Simulation summary

gas-phase DEA channel Y(NCO)3 + e⁻ → Y(NCO)2 + NCO⁻ by r2SCAN-D4//ωB97X-D3(BJ) (remark: not checked against measurements) -> thermodynamic threshold energy at 0 K 1.83 eV
baddeleyite (ZrO2), W_i by r2SCAN -> minimum W–O interatomic distance in charge state -1 2.08 Å, minimum W–O interatomic distance in charge state -2 2.10 Å
amorphous phase of In-Ga-Zn-O with 1:3:6 cation stoichiometry, Ga atom (bonded to 4 O at 1.79 to 1.89 Å), quenched sample no. 5, free of defects by HSE06 on r2SCAN geometries (remark: such values missed their lab check; a learned potential made the glass; the sign means little, as η is near 1) -> nuclear quadrupole coupling constant C_Q of ⁷¹Ga -21.3 MHz
pristine W(110), band of the C-C stretch of CH bonded to two C and W (the 2nd highest in wavenumber of 3 such; one mode per cell) at the reacting site after the step aniline → NHPh* + H* (aniline dissociates at a bond to H), 1.1 nm² supercell by r2SCAN+rVV10 (remark: the product may have lower forms) -> average length of the bonds undergoing the stretching vibration 1.461 Å, bond-parallel Cartesian force constant k∥ between the two bonded atoms 21.8 eV/Å²
bare Ge(100) showing the p(2×2) buckled-dimer structure, reaction AlCl3 → AlCl2* + Cl* (dissociative adsorption), surface cell area 1.28 nm² by HSE06-D3(BJ)//r2SCAN+rVV10 (remark: r2SCAN+rVV10 missed its lab check on barriers; the saddle may be that of another motion) -> activation barrier relative to the adsorbed state 0.51 eV, apparent barrier referenced to separated reactants -1.44 eV, reverse barrier 0.07 eV, max(Ej − Ei) over all states i and later states j of the reaction path 0.51 eV
first intermediate of Si-Ge bond rupture by H2O aided by NH3 in SiH(GeH3)(OH)-GeH3 (cluster representation of SiGe) in water, 3 further explicit waters, etchant at 1 mol/L, associative path; at this point: adduct by ωB97M-V/SMD//B3LYP-D4 -> Wiberg index of the scissile Si–Ge bond to the leaving group 0.68, partial charge on the central Si from IAO population analysis 0.99 e, IAO charge q(Ge) of the leaving atom -0.06 e
second intermediate in the aqueous cleavage of the Si-O bond of Si(OH)2-O in the ring Si(OH)2O(SiH2O)4 (a cluster model of SiO2) by HF2⁻ with NH4⁺, 3 further explicit waters, etchant at 1 mol/L, its parts already together, associative path; at this point: adduct by B3LYP-D4/C-PCM -> Si–O distance to the leaving group 1.932 Å, new Si–F bond length 1.683 Å, angle subtended at the central atom by the added group and the leaving group 178 °
one Al atom on free-standing pristine monolayer 1T-ZrS2 by HSE06+rVV10 on r2SCAN+rVV10 geometries (remark: the same calculation in r2SCAN+rVV10 missed its lab check) -> −ΔE_ads at the most stable site, relative to the free atom 2.54 eV
BP (F-43m) with Si on 6.25% of the P sites (2.7×10²¹ cm⁻³), periodic array of neutral dopants, at the undoped r2SCAN lattice, no spin-orbit coupling by TASK on r2SCAN geometries (remark: the same calculation in HSE06 missed its lab check) -> conductivity effective mass of the undoped host with the same number of holes in the rigid-band model 0.403 m_0, unscreened free-carrier plasma energy from rigid emptying of the undoped host's valence bands to the same hole concentration 3.03 eV
fluorinated monoclinic HfO2(-111) surface at a F coverage of 18.3 nm⁻², ligand transfer F* + AlCl3 → Cl* + AlFCl2, which hands Cl to a top Hf atom (originally bonded to 5 F and 3 O), surface unit cell of 1.31 nm² by r2SCAN+rVV10 (remark: not checked against measurements; the starting site has a lower form; the surface is metastable, as it has a lower form) -> most strongly bound state energy found, relative to the isolated reactants -1.79 eV
cubic ordered Mg0.25Zn0.75Se [P-43m], Ir_Zn, ordered phase of the alloy by HSE06 (remark: a charge may not be stable) -> highest stable charge state 2 e
hexacoordinate site on the (100) face of ScF3, ligand transfer F* + BCl3 → Cl* + BFCl2, which hands Cl to a top Sc atom (originally bonded to 6 F), surface unit cell of 1.62 nm² by transition-state theory on ωB97M-V//r2SCAN+rVV10 (remark: r2SCAN+rVV10 missed its lab check on barriers; the products lie above the transition state) -> log10 of the unimolecular rate constant in s⁻¹ at 150 °C, adsorbed state to transition state 9.6, log10 of the unimolecular rate constant in s⁻¹ at 250 °C, adsorbed state to transition state 10.2, log10 of the unimolecular rate constant in s⁻¹ at 350 °C, adsorbed state to transition state 10.7
single interstitial Ni atom in a-ZrSiO4, charge: +2, configurational average over supercells by r2SCAN (remark: a learned potential made the glass) -> Q_Bader(Ni) at the saddle point of the migration path 1.27 e, saddle-point net spin moment for migration 2 μB, closest-atom distance from Ni in the transition-state configuration for migration 1.95 Å, E_strain of the glass (transition state of migration) 2.48 eV
rutile GeO2, clean (110) surface, ordered monolayer of the amine C18H39N (R-NH2 → RNH2*, R = octadecyl), 3.74 × 10¹⁴ molecules/cm², 2 per cell by optB88-vdW on rev-vdW-DF2 geometries (remark: not checked against measurements; sensitive to the slab's thickness) -> ΔE_rxn per molecule (vs uncoated surface + gas, negative if favourable) -3.61 eV
alpha-quartz SiO2 [P3221], Ge on Si's site next to interstitial H, net spin 0 μB at charge +1 and 1 μB at charge 0 by HSE06 (remark: it has rearranged away from the named sites; one charge is never the lowest (negative U); such values missed their lab check) -> relaxation energy in charge state +1, from the equilibrium geometry of charge state 0 3.21 eV, relaxation energy in charge state 0, from the equilibrium geometry of charge state +1 2.38 eV
reaction ZrCl4(PH3)(g) → ZrCl4(g) + PH3(g) by CCSD(T)//ωB97X-D3(BJ) (remark: not checked against measurements) -> bond strength (BDE, 0 K) 0.40 eV